When a C atom (bonded to H and 2 C; one of 5 alike) of intact adsorbed aniline on amorphous HfO2 surface at a coverage of 6.7 OH per nm² (areal coverage of 0.84 per square nanometer) is calculated with HSE06 ΔSCF on r2SCAN+rVV10 geometries (remark: not checked against measurements; one small patch, and a learned potential made the glass), the C 1s BE shift vs. C bound to H and 2 C in aniline vapor, averaged over 5 such atoms is -0.43 eV.
When a C atom (in a molecule with no bond to the surface; bonded to H, 2 C and Ru; one of 5 alike) of intact adsorbed RuCpEt(CO)2 on (101) surface of α-cristobalite SiO2 with a single-silanol density of 4.9 nm⁻² (areal coverage of 0.61 per square nanometer) is calculated with r2SCAN ΔSCF on r2SCAN+rVV10 geometries (remark: not checked against measurements), the core-level C 1s binding-energy shift (relative to C bonded to H, 2 C and Ru in gaseous RuCpEt(CO)2) is -0.02 eV, the initial-state part of the C 1s shift (relative to C bonded to H, 2 C and Ru in gaseous RuCpEt(CO)2) is 0.55 eV and the final-state (screening) part of the C 1s shift (relative to C bonded to H, 2 C and Ru in gaseous RuCpEt(CO)2) is -0.57 eV.
We ran HSE06 ΔSCF on r2SCAN+rVV10 geometries on a C atom (bonded to 3 H and C; one of 2 alike) of intact adsorbed acetylacetone (enol) on bare a-Al2O3 (areal coverage of 0.90 per square nanometer) (remark: not checked against measurements; one small patch, and a learned potential made the glass; at best metastable, as a reacted form is lower) and found that its core-level shift of C 1s with respect to the C bonded to 3 H and C in gaseous acetylacetone, averaged over 2 such atoms is -0.20 eV.
When a C atom (bonded to 1 H at 1.09 Å and 3 Si at 1.99 to 2.01 Å; 3.7 Å from the defect's centre; 0.5 Å into the amorphous SiO2 from the interface at the Si face (0001) of 4H-SiC) at an O vacancy (charge 0; 2.7 Å into the amorphous SiO2 from the interface at the Si face (0001) of 4H-SiC) in a stack of 4H-SiC/SiO2 heterostructure formed on the polar faces is calculated with HSE06 ΔSCF (remark: atoms' shifts narrowly missed their lab check; one small model of the interface), the C 1s CLS vs. the same atom with the defect absent is 0.03 eV.
We ran PBEsol ΔSCF on r2SCAN+rVV10 geometries on a C atom (in C9H15Pt; bonded to 3 H and Pt; one of 3 alike) of the adsorbed product of the step Pt(MeCp)Me3 → C9H15Pt* + H* (Pt(MeCp)Me3 dissociates at a C-H bond of the ring's methyl) on Ru(0001)-(2×2) with 0.25 ML of O in hcp sites (areal coverage of 0.99 per square nanometer) (remark: not checked against measurements; the product may have lower forms; a charge-transfer final state, so the main line may lie higher) and found that its C 1s binding energy plus the adsorbate-free surface's work function, minus the 1s binding energy of C bonded to 3 H and Pt in gas-phase Pt(MeCp)Me3 is -0.02 eV.
We ran HSE06 ΔSCF on r2SCAN+rVV10 geometries on a C atom (in C5H7O2; bonded to 3 H and C; one of 2 alike) of reacted acetylacetone (enol) (split into C5H7O2 (on Ti) and H (on O)) on clean rutile TiO2(110) surface (areal coverage of 0.87 per square nanometer) (remark: not checked against measurements; other products may be lower) and found that its core-level shift of C 1s with respect to the C bonded to 3 H and C in gaseous acetylacetone, averaged over 2 such atoms is -0.17 eV.
When a C atom (in C2F3; bonded to 2 F and C, and to Si of the surface) of reacted hexafluorobutadiene (split into C2F3 (on N and Si), C2F2 (on N and Si) and F (on Si)) on bare (0001) face of beta-Si3N4 (areal coverage of 0.67 per square nanometer) is calculated with r2SCAN ΔSCF on r2SCAN+rVV10 geometries (remark: not checked against measurements; the surface is metastable, as it has a lower form; other products may be lower; less sure, as electrons probably drifted into a level that the hole pulls down), the C 1s CLS vs. the C site with 2 F and one C as bonded neighbors in gas-phase C4F6 is -1.55 eV and the C 1s final-state shift vs. C with 2 F and one C as nearest neighbors in C4F6 vapor is -1.30 eV.
When a C atom (bonded to H and 2 C, and to Co of the surface; one of 2 alike) of intact adsorbed Mo(C6H6)2 on bare Co(0001) (coverage 1.19 per nm²) is calculated with PBEsol ΔSCF on r2SCAN+rVV10 geometries (remark: not checked against measurements; partly dissociated, with a bond stretched by over 18%), the core-level C 1s binding-energy shift (relative to C bonded to H, 2 C and Mo in gaseous Mo(C6H6)2, after adding the adsorbate-free surface's work function) is -1.07 eV.
When a C atom (bonded to H and 2 C, and to 2 W of the surface) of intact adsorbed tricarbonyl(1,3-cyclohexadiene)ruthenium on W(110) (clean surface) (areal coverage of 0.88 per square nanometer) is calculated with RPBE ΔSCF on r2SCAN+rVV10 geometries (remark: not checked against measurements; partly dissociated, with a bond stretched by over 18%), the core-level C 1s binding-energy shift (relative to C bonded to H, 2 C and Ru in gaseous Ru(chd)(CO)3, 1.41, 1.43 and 2.19 Å from its heavy neighbours, after adding the adsorbate-free surface's work function) is -1.62 eV.
We ran PBEsol ΔSCF on r2SCAN+rVV10 geometries on a C atom (bonded to 3 H and C; one of 3 alike) of intact adsorbed AlEt3 on bare GaN(10-10) (coverage 1.01 per nm²) (remark: not checked against measurements; at best metastable, as a reacted form is lower) and found that its C 1s XPS chemical shift vs. C bonded to 3 H and one C in gaseous triethylaluminium is -0.48 eV.
We ran HSE06 ΔSCF on r2SCAN geometries on the boron-sulfur pair (BC–SC) in diamond (C) (charge +1, atom: C with 3 C at 1.53 to 1.54 Å and 1 S at 1.70 Å, 1.7 Å from the defect) (remark: such values missed their lab check; one k-point can split like atoms by about 0.3 eV) and found that its C 1s core-level shift relative to the perfect crystal is 1.87 eV.
When a C atom (in C2H6N; bonded to 3 H and N; one of 4 alike) of the adsorbed product of the step Ti(NMe2)3* → Ti(NMe2)2* + NMe2* (earlier: Ti(NMe2)4 dissociates at its bond to NMe2) on Ir(111) (clean surface) (areal coverage of 0.98 per square nanometer) is calculated with r2SCAN ΔSCF on r2SCAN+rVV10 geometries (remark: not checked against measurements; the product may have lower forms), the core-level C 1s binding-energy shift (relative to C bonded to 3 H and N in gaseous Ti(NMe2)4, a mean over 8 such atoms, after adding the adsorbate-free surface's work function) is -0.43 eV, the initial-state part of the C 1s shift (relative to C bonded to 3 H and N in gaseous Ti(NMe2)4, a mean over 8 such atoms, after adding the adsorbate-free surface's work function) is 1.96 eV and the final-state (screening) part of the C 1s shift (relative to C bonded to 3 H and N in gaseous Ti(NMe2)4, a mean over 8 such atoms, after adding the adsorbate-free surface's work function) is -2.39 eV.
We ran PBEsol ΔSCF on r2SCAN+rVV10 geometries on a C atom (bonded to 3 H and N; one of 8 alike) of intact adsorbed Hf(NMe2)4 on bare GaAs(110) (coverage 0.74 per nm²) (remark: not checked against measurements) and found that its core-level C 1s binding-energy shift relative to C bonded to 3 H and N in gaseous Hf(NMe2)4, a mean over 8 such atoms is -0.21 eV.
When a C atom (in C4H13N2Si; bonded to 3 H and N; one of 4 alike) of the adsorbed product of the step O-H* + SiH(NMe2)3 → O-SiH(NMe2)2* + HNMe2 on hydroxylated wurtzite ZnO(10-10), with 3.0 terminal OH, 3.0 bridging OH and 3.0 H2O per nm² (coverage 0.75 per nm²) is calculated with PBEsol ΔSCF on r2SCAN+rVV10 geometries (remark: not checked against measurements; the product may have lower forms), the shift in carbon 1s binding energy from that of carbon bonded to 3 H and N in tris(dimethylamino)silane vapour is -0.82 eV.
When a C atom (in C2H6Al; bonded to 3 H and Al; C-Al 1.95 Å) of the adsorbed product of the step O-H* + AlMe3 → O-AlMe2* + CH4 on O/TiN(111) (1 ML in bulk-continuation N sites, 1/3 of the O present as OH) (areal coverage of 1.08 per square nanometer) is calculated with r2SCAN ΔSCF on r2SCAN+rVV10 geometries (remark: not checked against measurements; an idealized termination; the product may have lower forms; the hole is probably overscreened in this small cell), the ΔBE(C 1s) vs. C bonded to 3 H and Al in AlMe3(g) (adsorbate-free surface work function added) is -2.60 eV and the final-state (screening) part of the C 1s shift (relative to C bonded to 3 H and Al in gaseous AlMe3, after adding the adsorbate-free surface's work function) is -1.51 eV.
When a C atom (in C3H8N; bonded to 3 H and C) of reacted Ti(NEtMe)4 (split into C9H24N3Ti (on Si and Ti) and C3H8N (on Ti)) on bare C54-TiSi2(001) (coverage 0.64 per nm²) is calculated with PBEsol ΔSCF on r2SCAN+rVV10 geometries (remark: not checked against measurements; the thin slab distorts; the surface is metastable, as it has a lower form; other products may be lower), the core-level C 1s binding-energy shift (relative to C bonded to 3 H and C in gaseous Ti(NEtMe)4, after adding the adsorbate-free surface's work function) is -1.28 eV.